{"compound": "monoclinic Ta4CN", "space_group": "C2/m", "method": "r²SCAN, intrinsic part, bands filled at 300 K", "r²SCAN intrinsic SHC for a spin current polarized along its flow direction [ħ/e S/cm]": 49, "spin Hall conductivity σ_SH from the r2SCAN meta-GGA [ħ/e S/cm]": -643}
{"compound": "GaGeBi", "space_group": "I4mm", "method": "r²SCAN, intrinsic part, bands filled at 300 K", "r²SCAN intrinsic SHC for a spin current polarized along its flow direction [ħ/e S/cm]": 386, "spin Hall conductivity σ_SH from the r2SCAN meta-GGA [ħ/e S/cm]": 448}
{"compound": "orthorhombic Pt4Pd", "space_group": "Immm", "method": "r²SCAN, intrinsic part, bands filled at 300 K", "remark": "without its moments", "r²SCAN intrinsic SHC for a spin current polarized along its flow direction [ħ/e S/cm]": 668, "spin Hall conductivity σ_SH from the r2SCAN meta-GGA [ħ/e S/cm]": 1856}
{"compound": "orthorhombic RuLuGe", "space_group": "Pnma", "method": "r²SCAN, intrinsic part, bands filled at 300 K", "r²SCAN intrinsic SHC for a spin current polarized along its flow direction [ħ/e S/cm]": 108, "spin Hall conductivity σ_SH from the r2SCAN meta-GGA [ħ/e S/cm]": 68}